Simulation summary

With r2SCAN meta-GGA, we obtain for orthorhombic La2PtAl [#38] a plasma energy of 2.96 eV, an RMS Fermi velocity of 3.02 ×10⁵ m/s, a resistivity–mean free path product (ρλ) of 19.0 ×10⁻¹⁶ Ω m², a minimum unscreened plasma frequency of 2.48 eV, a maximum plasma energy ħω_p of 3.36 eV and an electrical resistivity times electron mean free path (ρ·λ) for transport along the best axis of 15.8 ×10⁻¹⁶ Ω m².

Calculations on LaPtPO [P4/nmm] with r2SCAN meta-GGA yield a wavelength of the reflectance dip of 630 nm and a minimum reflectance of the dip of 12 %.